1. GaF3 (01-12) facet at its site of sixfold coordination, reaction GaBr2* + F* → Ga vacancy + GaFBr2(g) at a top Ga atom (originally bonded to 6 F), A = 2.01 nm² per surface cell: ωB97M-V//r2SCAN+rVV10 (remark: not checked against measurements; a state may be metastable) etch product desorption energy 3.64 eV
2. pristine anatase TiO2(101), C atom (bonded to 2 H and 2 C; one of 2 alike) of intact adsorbed BuSH, at a coverage of 0.86/nm²: r2SCAN on r2SCAN+rVV10 geometries C Bader charge (ground state) 0.05 e, final-state Bader charge of C, including the core-hole charge -1.07 e, increase in the adsorbate's Bader electron population with the core hole (an overestimate of the charge transfer) 0.10, CLS_max − CLS_min for C 1s over like atoms (initial state) 0.17 eV
3. CNH* dissociation into NH* and C* on Pt(111): harmonic transition-state theory on optB88-vdW//rev-vdW-DF2 (remark: the same calculation in rev-vdW-DF2 missed its lab check on barriers; the saddle has no imaginary mode on a rigid slab; a much lower path may exist) log10 of the forward rate coefficient in s⁻¹ at 200 °C -10.7, log10 of the forward rate coefficient in s⁻¹ at 300 °C -6.9, log10 of the forward rate coefficient in s⁻¹ at 400 °C -4.1, log10 of the reverse rate constant in s⁻¹ at 300 °C, per site at unit coverages -3.5
4. diamond (110) (H-terminated apart from the reacting site), reaction BH3(g) → BH2* + H* (dissociative adsorption) at two bonded surface atoms (bare C and bare C), lateral cell area of 1.07 nm²: r2SCAN+rVV10 ZPE(TS) − ZPE(adsorbed state) -0.01 eV, ZPE correction to the transition state energy, referenced to the separated reactants 0.13 eV, change in zero-point energy on adsorption, before reaction 0.14 eV, zero-point energy correction to the reaction energy from the separated reactants to the product 0.28 eV